Simulation summary

| compound | symmetry | functional | modulus of elasticity in shear [GPa] | Young's modulus (Y) [GPa] |
|---|---|---|---|---|
| F6Ge2Zn | P-3, #147 | r²SCAN | 8 | 18 |
| Mo8NO15 | P1, #1 | r²SCAN | 130 | 336 |
| MgAl2GeN4 | Pmn21 | r²SCAN | 111 | 278 |
| ordered Cs0.75Li0.25SiAsTe | R3m, #160 | r²SCAN | 2 | 6 |
| BeCo2O4 | P63mc | r2SCAN+U+rVV10 | 152 | 379 |
| Br4H4IIn4N | P-4, #81 | r2SCAN+rVV10 | 8.3 | 21.5 |
| Ta9IrSb2 | I4/mmm | r2SCAN+rVV10 | 73 | 196 |
| Gd2Au4O9 | P42/mnm | r²SCAN | 27 | 75 |
| In2NaO6Sr6 | I4/mmm, #139 | r²SCAN | 40 | 99 |
| epsilon-O5PV | Cc, #9 | r²SCAN | 42 | 102 |
| Ga2GeMgN4 | Pmn21, #31 | r²SCAN | 102 | 257 |
| Cs4RbInPb8 | R-3m | r2SCAN+rVV10 | 5 | 13 |